Calculated properties

AlInPSb (#25) | GW (G0W0 from PBE) | computed minimum direct band gap: 0.698 eV
Ca2HfZrO6 (Fm-3m), on the lattice of Sr2HfZrO6 | HSE06@PBE | computed minimum direct band gap: 5.315 eV
rosiaite-type calcium metaantimonate | GW (G0W0 from PBE) | computed minimum direct band gap: 5.188 eV
IIn2P (#187), under an applied pressure of 2 GPa | PBE+D2 | computed minimum direct band gap: 0.309 eV